PCl3 adsorbed on the clean C54 TiSi2(001) surface (molecularly adsorbed at 0.64 per nm²) was studied in r²SCAN+rVV10 (remark: the thin slab distorts; the surface is metastable, as it has a lower form; at best metastable, as a reacted form is lower in r2SCAN+rVV10), where its shortest bond from adsorbate P to surface Ti equals 2.45 Å and its largest change in phosphorus-chlorine bond length on adsorption equals 0.036 Å.